Computed values

CsBiO2 in No. 15 by r²SCAN → formation energy from the elements -1.45 eV per atom
Sr3SnS4 in No. 47 by r²SCAN+rVV10 → formation energy from the elements -1.96 eV per atom
Pt3Rh4Se13 in P1 by r²SCAN+rVV10 → formation energy from the elements -0.41 eV per atom
Cs2Th3Ir7Si7 in No. 38 by r²SCAN+rVV10 → formation energy from the elements -0.92 eV per atom
TiO2 in No. 14 by r²SCAN → formation energy from the elements -3.31 eV per atom [experimental value: TiO2 (rutile, P42/mnm): formation enthalpy = -225 kcal/mol (298 K)]
Sc2PtIn in No. 123 by r²SCAN → formation energy from the elements -0.92 eV per atom
KSc4O6 in No. 11 by r²SCAN → formation energy from the elements -3.37 eV per atom
NaSnN in No. 160 by HSE06+D3 → formation energy from the elements -0.17 eV per atom
CaLaCo2Al4 in No. 11 by PBEsol → formation energy from the elements -0.42 eV per atom
Ta14Nb4W6GeS3 in No. 99 by r²SCAN → formation energy from the elements -0.30 eV per atom
Ni3V2O8 in No. 166 by HSE06 → formation energy from the elements -2.02 eV per atom
Cs3Li2MgPSeS in P4/nmm by rev-vdW-DF2 → formation energy from the elements -1.08 eV per atom